Simulation summary

Formula, Space group, Case, Method, Remark, Result
orthorhombic V3CrB2, Fmm2, -, DFT (r2SCAN), -, theoretical density 6.207 g/cm^3; average nearest-neighbor distance 2.224 Å; cell length a 4.363 Å; lattice parameter b 7.420 Å; c 7.485 Å; mean nearest-neighbour (NN) distance of chromium for a coordination number of 15 2.586 Å
CaMgSe2, P4/mmm, -0.5% biaxial strain in the (100) plane, hybrid DFT (HSE06), -, calculated smallest direct gap 2.268 eV
tetragonal Mg2ScCu3, P4/mmm, -, hybrid DFT (HSE06), without LO-TO splitting, maximum zone-center phonon frequency (no LO-TO splitting) 262 cm⁻¹
Sn2SeS3, R-3m, -, r2SCAN+rVV10, -, ΔH_f -0.55 eV atom⁻¹
orthorhombic BaPdSn3, Fmm2, -, rev-vdW-DF2, -, average volume per atom 28.5 Å³ per atom
tetragonal LaRu2Al2, I4/mmm, -, PET-OMAD-S (machine-learned potential), -, ΔH_f -0.37 eV atom⁻¹
tetragonal YPt2Si2, I4/mmm, -, HISS, -, N(E) within ~0.2 eV of E_F 0.441 states/eV per atom
LiTlCl2, Cmcm, -1.5% biaxial strain in the (010) plane, hybrid DFT (HSE06), -, calculated smallest direct gap 4.605 eV